compound & symmetry & system & theory & remark & result \\
\hline
LiInGeO4 & Pnma & conduction-band electrons & HSE06 with spin–orbit coupling & - & Seebeck coefficient at 600 K and a carrier concentration of 1e+18 cm⁻³ -446 uV/K; Seebeck coefficient at 600 K and a carrier concentration of 1e+19 cm⁻³ -253 uV/K; Seebeck coefficient at 600 K and a carrier concentration of 1e+20 cm⁻³ -93 uV/K \\
Li2UMo2O10 & P-1 & valence-band holes & r2SCAN with spin–orbit coupling & The holes are so heavy that they may hop rather than move in bands, which the calculation assumes & Seebeck coefficient at 600 K and a carrier concentration of 1e+18 cm⁻³ 786 uV/K; Seebeck coefficient at 600 K and a carrier concentration of 1e+19 cm⁻³ 588 uV/K; Seebeck coefficient at 600 K and a carrier concentration of 1e+20 cm⁻³ 388 uV/K; Seebeck coefficient at 600 K and a carrier concentration of 1e+21 cm⁻³ 182 uV/K \\
Sr5As4 & Cmce & valence-band holes & HSE06 with spin–orbit coupling & - & Seebeck coefficient at 600 K and a carrier concentration of 1e+18 cm⁻³ 596 uV/K; Seebeck coefficient at 600 K and a carrier concentration of 1e+19 cm⁻³ 398 uV/K; Seebeck coefficient at 600 K and a carrier concentration of 1e+20 cm⁻³ 201 uV/K; Seebeck coefficient at 600 K and a carrier concentration of 1e+21 cm⁻³ 35 uV/K \\
CoP3 & Im-3 & valence-band holes & r2SCAN with spin–orbit coupling & The undoped crystal's own electrons and holes change the coefficient by 10 μV/K or more up to 10¹⁹ per cm³ at 300 K, up to 10¹⁹ at 600 K and up to 10²⁰ at 900 K, and the second set's often at heavier doping and lower temperature too. Those values hang on the overlap, and on giving electrons and holes the same relaxation time. r2SCAN can close a real gap. HSE06 gives these bands a gap of 0.17 eV & Seebeck coefficient at 600 K and a carrier concentration of 1e+18 cm⁻³ 9 uV/K; Seebeck coefficient at 600 K and a carrier concentration of 1e+19 cm⁻³ 19 uV/K; Seebeck coefficient at 600 K and a carrier concentration of 1e+20 cm⁻³ 52 uV/K \\
PbSe & P63mc & electrons & r2SCAN with spin–orbit coupling & The undoped crystal's own electrons and holes change the coefficient by 10 μV/K or more up to 10¹⁹ per cm³ at 300 K, up to 10¹⁹ at 600 K and up to 10²⁰ at 900 K, and the second set's often at heavier doping and lower temperature too. Those values hang on the gap, and on giving electrons and holes the same relaxation time. r2SCAN usually makes a gap too narrow. HSE06 gives these bands a gap of 0.11 eV & Seebeck coefficient at 600 K and a carrier concentration of 1e+18 cm⁻³ -40 uV/K; Seebeck coefficient at 600 K and a carrier concentration of 1e+19 cm⁻³ -113 uV/K; Seebeck coefficient at 600 K and a carrier concentration of 1e+20 cm⁻³ -162 uV/K; Seebeck coefficient at 600 K and a carrier concentration of 1e+21 cm⁻³ -54 uV/K \\
Cs2UO2Cl4 & C2/m & valence-band holes & r2SCAN with spin–orbit coupling & The holes are so heavy that they may hop rather than move in bands, which the calculation assumes & Seebeck coefficient at 600 K and a carrier concentration of 1e+18 cm⁻³ 804 uV/K; Seebeck coefficient at 600 K and a carrier concentration of 1e+19 cm⁻³ 606 uV/K; Seebeck coefficient at 600 K and a carrier concentration of 1e+20 cm⁻³ 407 uV/K; Seebeck coefficient at 600 K and a carrier concentration of 1e+21 cm⁻³ 206 uV/K \\
monoclinic La2SiO5 & - & conduction-band electrons & r2SCAN with spin–orbit coupling & The electrons are so heavy that they may hop rather than move in bands, which the calculation assumes & Seebeck coefficient at 600 K and a carrier concentration of 1e+18 cm⁻³ -841 uV/K; Seebeck coefficient at 600 K and a carrier concentration of 1e+19 cm⁻³ -643 uV/K; Seebeck coefficient at 600 K and a carrier concentration of 1e+20 cm⁻³ -444 uV/K; Seebeck coefficient at 600 K and a carrier concentration of 1e+21 cm⁻³ -246 uV/K \\
LiNbO2 & R3m & conduction-band electrons & HSE06 with spin–orbit coupling & - & Seebeck coefficient at 600 K and a carrier concentration of 1e+18 cm⁻³ -814 uV/K; Seebeck coefficient at 600 K and a carrier concentration of 1e+19 cm⁻³ -616 uV/K; Seebeck coefficient at 600 K and a carrier concentration of 1e+20 cm⁻³ -418 uV/K; Seebeck coefficient at 600 K and a carrier concentration of 1e+21 cm⁻³ -224 uV/K \\
Sn6SiO8 & F-43m & conduction-band electrons & r2SCAN with spin–orbit coupling & - & Seebeck coefficient at 600 K and a carrier concentration of 1e+18 cm⁻³ -610 uV/K; Seebeck coefficient at 600 K and a carrier concentration of 1e+19 cm⁻³ -412 uV/K; Seebeck coefficient at 600 K and a carrier concentration of 1e+20 cm⁻³ -221 uV/K; Seebeck coefficient at 600 K and a carrier concentration of 1e+21 cm⁻³ -69 uV/K \\
Mg3Ti2O7 & Cmc2_1 & conduction-band electrons & HSE06 with spin–orbit coupling & - & Seebeck coefficient at 600 K and a carrier concentration of 1e+18 cm⁻³ -779 uV/K; Seebeck coefficient at 600 K and a carrier concentration of 1e+19 cm⁻³ -580 uV/K; Seebeck coefficient at 600 K and a carrier concentration of 1e+20 cm⁻³ -384 uV/K; Seebeck coefficient at 600 K and a carrier concentration of 1e+21 cm⁻³ -200 uV/K \\
In6Se7 & P2_1/m & valence-band holes & HSE06 with spin–orbit coupling & - & Seebeck coefficient at 600 K and a carrier concentration of 1e+18 cm⁻³ 144 uV/K; Seebeck coefficient at 600 K and a carrier concentration of 1e+19 cm⁻³ 265 uV/K; Seebeck coefficient at 600 K and a carrier concentration of 1e+20 cm⁻³ 114 uV/K; Seebeck coefficient at 600 K and a carrier concentration of 1e+21 cm⁻³ 38 uV/K \\
ZnIn2SnO6 & R3 & electrons & r2SCAN with spin–orbit coupling & - & Seebeck coefficient at 600 K and a carrier concentration of 1e+18 cm⁻³ -382 uV/K; Seebeck coefficient at 600 K and a carrier concentration of 1e+19 cm⁻³ -194 uV/K; Seebeck coefficient at 600 K and a carrier concentration of 1e+20 cm⁻³ -61 uV/K \\
Be2GeSiAs4 & I-4 & conduction-band electrons & HSE06 with spin–orbit coupling & - & Seebeck coefficient at 600 K and a carrier concentration of 1e+18 cm⁻³ -446 uV/K; Seebeck coefficient at 600 K and a carrier concentration of 1e+19 cm⁻³ -255 uV/K; Seebeck coefficient at 600 K and a carrier concentration of 1e+20 cm⁻³ -109 uV/K \\
SrHfO3 & Pnma & conduction-band electrons & r2SCAN with spin–orbit coupling & - & Seebeck coefficient at 600 K and a carrier concentration of 1e+18 cm⁻³ -611 uV/K; Seebeck coefficient at 600 K and a carrier concentration of 1e+19 cm⁻³ -414 uV/K; Seebeck coefficient at 600 K and a carrier concentration of 1e+20 cm⁻³ -228 uV/K; Seebeck coefficient at 600 K and a carrier concentration of 1e+21 cm⁻³ -93 uV/K \\
ordered BaTe0.2Se0.8 & Immm & conduction-band electrons & HSE06 with spin–orbit coupling & - & Seebeck coefficient at 600 K and a carrier concentration of 1e+18 cm⁻³ -581 uV/K; Seebeck coefficient at 600 K and a carrier concentration of 1e+19 cm⁻³ -384 uV/K; Seebeck coefficient at 600 K and a carrier concentration of 1e+20 cm⁻³ -196 uV/K; Seebeck coefficient at 600 K and a carrier concentration of 1e+21 cm⁻³ -63 uV/K \\
Cu3NbTe3Se & R3m & conduction-band electrons & r2SCAN with spin–orbit coupling & The undoped crystal's own electrons and holes change the coefficient by 10 μV/K or more up to 10¹⁸ per cm³ at 900 K, and the second set's often at heavier doping and lower temperature too. Those values hang on the gap, and on giving electrons and holes the same relaxation time. r2SCAN usually makes a gap too narrow. HSE06 gives these bands a gap of 1.40 eV & Seebeck coefficient at 600 K and a carrier concentration of 1e+18 cm⁻³ -689 uV/K; Seebeck coefficient at 600 K and a carrier concentration of 1e+19 cm⁻³ -491 uV/K; Seebeck coefficient at 600 K and a carrier concentration of 1e+20 cm⁻³ -295 uV/K; Seebeck coefficient at 600 K and a carrier concentration of 1e+21 cm⁻³ -115 uV/K \\
GeSiSe3 & C2/m & valence-band holes & HSE06 with spin–orbit coupling & - & Seebeck coefficient at 600 K and a carrier concentration of 1e+18 cm⁻³ 632 uV/K; Seebeck coefficient at 600 K and a carrier concentration of 1e+19 cm⁻³ 434 uV/K; Seebeck coefficient at 600 K and a carrier concentration of 1e+20 cm⁻³ 237 uV/K; Seebeck coefficient at 600 K and a carrier concentration of 1e+21 cm⁻³ 45 uV/K \\
PrAuSn & P6_3mc & valence-band holes & HSE06 & - & Seebeck coefficient at 600 K and a carrier concentration of 1e+18 cm⁻³ -20 uV/K; Seebeck coefficient at 600 K and a carrier concentration of 1e+19 cm⁻³ -19 uV/K; Seebeck coefficient at 600 K and a carrier concentration of 1e+20 cm⁻³ -7 uV/K \\
Ag3SbO4 & P4122 & electrons & r2SCAN with spin–orbit coupling & The undoped crystal's own electrons and holes change the coefficient by 10 μV/K or more up to 10¹⁸ per cm³ at 300 K, up to 10¹⁹ at 600 K and up to 10¹⁹ at 900 K, and the second set's often at heavier doping and lower temperature too. Those values hang on the gap, and on giving electrons and holes the same relaxation time. r2SCAN usually makes a gap too narrow. HSE06 gives these bands a gap of 1.04 eV & Seebeck coefficient at 600 K and a carrier concentration of 1e+18 cm⁻³ -194 uV/K; Seebeck coefficient at 600 K and a carrier concentration of 1e+19 cm⁻³ -200 uV/K; Seebeck coefficient at 600 K and a carrier concentration of 1e+20 cm⁻³ -104 uV/K \\
LaBiS3 & P21/m & holes & r2SCAN with spin–orbit coupling & The undoped crystal's own electrons and holes change the coefficient by 10 μV/K or more up to 10¹⁸ per cm³ at 900 K, and the second set's often at heavier doping and lower temperature too. Those values hang on the gap, and on giving electrons and holes the same relaxation time. r2SCAN usually makes a gap too narrow. HSE06 gives these bands a gap of 1.32 eV & Seebeck coefficient at 600 K and a carrier concentration of 1e+18 cm⁻³ 663 uV/K; Seebeck coefficient at 600 K and a carrier concentration of 1e+19 cm⁻³ 465 uV/K; Seebeck coefficient at 600 K and a carrier concentration of 1e+20 cm⁻³ 267 uV/K; Seebeck coefficient at 600 K and a carrier concentration of 1e+21 cm⁻³ 77 uV/K \\
InAl2Sb3 & Cc & electrons & r2SCAN with spin–orbit coupling & - & Seebeck coefficient at 600 K and a carrier concentration of 1e+18 cm⁻³ -612 uV/K; Seebeck coefficient at 600 K and a carrier concentration of 1e+19 cm⁻³ -416 uV/K; Seebeck coefficient at 600 K and a carrier concentration of 1e+20 cm⁻³ -230 uV/K; Seebeck coefficient at 600 K and a carrier concentration of 1e+21 cm⁻³ -90 uV/K \\
YOF & P2_1/c & valence-band holes & HSE06 with spin–orbit coupling & - & Seebeck coefficient at 600 K and a carrier concentration of 1e+18 cm⁻³ 831 uV/K; Seebeck coefficient at 600 K and a carrier concentration of 1e+19 cm⁻³ 633 uV/K; Seebeck coefficient at 600 K and a carrier concentration of 1e+20 cm⁻³ 434 uV/K; Seebeck coefficient at 600 K and a carrier concentration of 1e+21 cm⁻³ 236 uV/K \\
Cd3BeS4 & I-42m & electrons & r2SCAN with spin–orbit coupling & - & Seebeck coefficient at 600 K and a carrier concentration of 1e+18 cm⁻³ -384 uV/K; Seebeck coefficient at 600 K and a carrier concentration of 1e+19 cm⁻³ -197 uV/K; Seebeck coefficient at 600 K and a carrier concentration of 1e+20 cm⁻³ -64 uV/K \\
CdPdF6 & R-3 & valence-band holes & HSE06 with spin–orbit coupling & - & Seebeck coefficient at 600 K and a carrier concentration of 1e+18 cm⁻³ 833 uV/K; Seebeck coefficient at 600 K and a carrier concentration of 1e+19 cm⁻³ 635 uV/K; Seebeck coefficient at 600 K and a carrier concentration of 1e+20 cm⁻³ 436 uV/K; Seebeck coefficient at 600 K and a carrier concentration of 1e+21 cm⁻³ 237 uV/K \\